Formula & Symmetry & Functional & Heat of formation [eV/atom] \\
\hline
In$_4$BiAs$_2$Sb & P$\bar{4}$m2 & GGA-PBEsol & -0.07 \\
Pb$_3$STe$_2$ & P$\bar{3}$m1 & RPA@r2SCAN & -0.52 \\